* cubic BAs(110) on top of cubic CaS(100): r2SCAN+rVV10 with HSE06 band edges hole barrier from BAs into CaS 1.13 eV, electron barrier from CaS into BAs -0.51 eV
* CoSi$_2$(001)/Si(001) interface with 1/2 ML of Co and Ge substituted for Si, 1.69 x 10^14 cm^-2: HSE06 (remark: an idealized interface; the same calculation in r2SCAN failed its lab check) barrier height for electrons (Φ$_B$,n) 0.80 eV, SBH for holes 0.36 eV
* Pm-3m HfIr3(110) on I-42d ZnGeAs2(110): r2SCAN+rVV10 (remark: this method failed a lab check: work of separation) separation work 3.56 J/m²
* monoclinic B$_4$C(010)/PbFCl-type BaHCl(001) stack: r2SCAN+rVV10 separation work 0.27 J/m², shortest interatomic distance across the interface 2.52 angstrom, interface dipole 0.17 eV
* Rh on a N-terminated diamond(100) substrate: r²SCAN interfacial energy 3.90 J/m²
* InAlSb (In fraction 0.3125)/AlGaSb (Al fraction 0.9375), strained to GaSb (001): HSE06 + SOC electron barrier from In$_{0.3125}$Al$_{0.6875}$Sb into Al$_{0.9375}$Ga$_{0.0625}$Sb -0.003 eV, hole barrier from In$_{0.3125}$Al$_{0.6875}$Sb into Al$_{0.9375}$Ga$_{0.0625}$Sb 0.206 eV, calculated band gap of In$_{0.3125}$Al$_{0.6875}$Sb 1.220 eV, calculated band gap of Al$_{0.9375}$Ga$_{0.0625}$Sb 1.423 eV
* hexagonal YCu$_5$(10$\bar{1}$0)/α-BiTaO$_4$(100) stack: r2SCAN+rVV10 shortest interatomic distance across the interface 2.06 angstrom
* P63/mcm Sc5Si3(0001) on Fm-3m PoO2(111): r2SCAN+rVV10 (remark: this method failed a lab check: work of separation) separation work 4.87 J/m²
* rhombohedral PdCoO$_2$(0001)/cubic HfB$_{12}$(110) stack: r2SCAN+rVV10 separation work 5.19 J/m², shortest interatomic distance across the interface 2.03 angstrom, contact potential 0.01 eV
* LaGa$_2$ on a N-terminated diamond(110) substrate: r2SCAN with HSE06 band edges (remark: this method failed its lab check) Schottky barrier height for electrons 2.74 eV, Schottky barrier height for holes 2.55 eV
* La(111) on KCl(001) (rock salt structure): r2SCAN+rVV10 (remark: this method failed a lab check: a work of adhesion's change between two substrates) ideal work of separation (W$_{sep}$) 0.44 J/m², adhesion energy W$_{ad}$ (capped at twice the metal's surface energy) 0.44 J/m², equilibrium wetting angle θ$_{eq}$ 119 °
* c-BN(100) contacted by L12 CuAu$_3$(100): r2SCAN+rVV10 with HSE06 band edges (remark: this method failed a lab check: a barrier's change between two metals on one substrate) Schottky barrier height for electrons 3.89 eV, Schottky barrier height for holes 1.90 eV
* cubic CoSi(110)/orthorhombic FeSe$_2$(101) stack: r2SCAN+rVV10 (remark: this method failed a lab check: work of separation) separation work 1.25 J/m²
* Sc(0001) on FeB-structured TiB(210): r2SCAN+rVV10 ideal work of separation (W$_{sep}$) 3.37 J/m², adhesion energy W$_{ad}$ (capped at twice the metal's surface energy) 3.00 J/m², equilibrium wetting angle θ$_{eq}$ 0 °, film–substrate separation 1.91 angstrom
* tetragonal ZnSiAs$_2$(110) on top of chalcopyrite MgGeP$_2$(110): r2SCAN+rVV10 with dielectric-dependent hybrid r2SCAN band edges (remark: not checked against measurements) hole barrier from ZnSiAs$_2$ into MgGeP$_2$ 0.75 eV, electron barrier from MgGeP$_2$ into ZnSiAs$_2$ 0.26 eV
* Er$_3$Si$_5$ on a Si(111) substrate, with interfacial Al: r²SCAN interfacial energy 0.40 J/m²